Simulation summary

r²SCAN+rVV10 gives a surface Rh atom (bonded to 9 Rh, and to C of the adsorbate; 0.1 Å above the adsorbate-free surface's top heavy atom; one of 2 alike) beside intact adsorbed C2H2 on bare Rh(111) (coverage 1.01 per nm²) a shortest Rh–Rh bond length of 2.64 Å, a longest Rh–Rh bond of 2.75 Å and a length of the Rh-C bond to the adsorbed species of 1.99 Å.